[B2GP-PLYP-D3(BJ)//ωB97X-D3(BJ)] gas-phase electron-impact dissociative ionization e + TaF5(CO) → TaF4(CO)⁺ + F + 2e (remark: not checked against measurements): thermochemical threshold at 0 K = 13.21 eV
[BEEF-vdW on rev-vdW-DF2 geometries] bare Co(0001) substrate, ordered monolayer of the thiol C8H18S (R-SH → RS* + ½ H2, R = octyl) (remark: not checked against measurements; a small difference, which magnifies errors): ΔE per added molecule (3.81 → 4.76 molecules/nm², ΔE < 0 favorable) = -1.4 eV, ΔE per added molecule (4.76 → 5.44 molecules/nm², ΔE < 0 favorable) = -1.8 eV
[B3LYP-D4/C-PCM with no outer waters] aqueous [SeO2(OH)]⁻, trigonal pyramidal, singlet: O–H bond length for the most positively charged H = 0.975 Å, zero-point vibrational energy = 47.5 kJ mol⁻¹, number of atoms coordinated to Se = 3
[LAK on r2SCAN geometries] low-density amorphous InGaZnO4 (4.75 g/cm³), O atom (neighbours Zn at 1.92 Å (which has 4 O), In at 2.04 Å (4 O), In at 2.11 Å (5 O); 3.0 Å from the defect) at an O vacancy (charge 0; the missing O was bonded to 2 In and 1 Ga; nearest metals Ga at 1.6 Å, In at 1.8 Å, In at 2.4 Å, Ga at 3.4 Å and In at 3.6 Å) (remark: such values missed their lab check; a learned potential made the glass): C_Q (e²qQ/h) of ¹⁷O = 4.69 MHz, EFG asymmetry parameter η = 0.52